- HfO2 on InP(001) with In termination, model's 2 P atoms bonded to three In in the InP in a stack: PBEsol on HSE06 geometries (remark: atoms' shifts narrowly missed their lab check; one small model of the interface) mean initial-state P 2p binding-energy shift (relative to the mean line inside the InP) -0.24 eV, lowest initial-state P 2p binding-energy shift (relative to the mean line inside the InP) -0.39 eV, highest initial-state P 2p binding-energy shift (relative to the mean line inside the InP) -0.09 eV